{"compound": "rock-salt lanthanum monotelluride", "space_group": "Fm-3m", "system": "Cl_Te defect, 1 in 16", "method": "AM05", "density of states within about 0.4 eV of the Fermi level [states/eV per atom]": 0.696}
{"compound": "Ru-Pt compound Ru3Pt", "space_group": "Imm2", "system": "neutral V_Pt defect, 36-atom cell", "method": "r2SCAN", "density of states within about 0.4 eV of the Fermi level [states/eV per atom]": 1.043}
{"compound": "Si2CGe", "space_group": "P63mc", "method": "LAK", "density of states within about 0.4 eV of the Fermi level [states/eV per atom]": 0.189}
{"compound": "CuO", "space_group": "F-43m", "method": "r²SCAN+rVV10", "density of states within about 0.4 eV of the Fermi level [states/eV per atom]": 1.031}
{"compound": "zirconium molybdenum nitride (ZrMoN2)", "space_group": "P-6m2", "system": "neutral H_i defect, 32-atom cell", "method": "PBEsol", "density of states within about 0.4 eV of the Fermi level [states/eV per atom]": 0.414}
{"compound": "Hf2Zr2TiWN6", "space_group": "C2", "method": "LAK", "density of states within about 0.4 eV of the Fermi level [states/eV per atom]": 0.362}
{"compound": "cubic perovskite BaMoO3", "system": "N_O defect, 16.7% N", "method": "LDA", "density of states within about 0.4 eV of the Fermi level [states/eV per atom]": 0.320}
{"compound": "TiMo3C2Si2", "space_group": "P3m1", "method": "PBEsol", "density of states within about 0.4 eV of the Fermi level [states/eV per atom]": 0.542}